Simulation summary

- one Cr atom on free-standing pristine monolayer 1H-WSe2, at 2% biaxial tension, where it lands: r²SCAN+rVV10 electrons lost by Cr according to Bader charge analysis 0.49 e, Hirshfeld spin moment of Cr 4.94 μ_B, spin moment of the whole cell (N↑ − N↓) 6 μ_B, minimum Cr–Se separation 2.62 angstrom